Calculated properties

Task: estimate the r2SCAN+rVV10 result for the (010) surface of NaAuIn2 in Cmcm.
Answer: work function 3.25 eV

Q: What does r2SCAN give for a (11-20)-oriented surface of iron gallium carbide (Fe3GaC) in Pm-3m, no. 221?
A: The work function is 4.38 eV.

Q: What does r2SCAN give for a (112)-oriented surface of nickel rhodium boride (NiRhB) in Pnma, no. 62 (non-spin-polarized)?
A: The work function is 5.04 eV.

Q: What does r2SCAN give for the (11-21) surface of CuSb in P63/mmc?
A: The work function is 4.53 eV.

Task: estimate the r2SCAN result for a (100)-oriented FePS surface in P21/c, no. 14 (non-spin-polarized).
Answer: work function 5.06 eV

Q: What does r2SCAN give for a (105)-oriented surface of hafnium titanium nitride (HfTi2N2) in Immm, no. 71?
A: The work function is 3.12 eV.

Task: estimate the r2SCAN result for the (012) surface of La4CoNi in P21/m (no spin).
Answer: work function 2.63 eV

Task: estimate the r2SCAN result for a (112)-oriented surface of Ti4Ir3 intermetallic in I4/mmm, no. 139.
Answer: work function 3.87 eV